First-principles data

compound  symmetry  case  method  remark  result
trigonal AsGa2P  P3m1  (11-20) face, film thickness 7.8 Å  LDA  -  ionisation energy 5.56 eV
C15 TiCo2  Fd-3m  -  PBE  -  density of states within about 0.4 eV of the Fermi energy 1.391 states/eV per atom
TiSiGe  F222  -  PET-OMat-S (machine-learned potential)  -  volume 15.2 Å3/atom
AuCuSnBi  P3m1  (11-20) surface, 4.4 Å film  r²SCAN  doubtful: it includes the strain energy of another functional's geometry  γ_surf 0.50 J m⁻²